GaAlTa3Sc3N2 [Amm2] was studied in PBEsol, where its V/N equals 15 A^3/atom.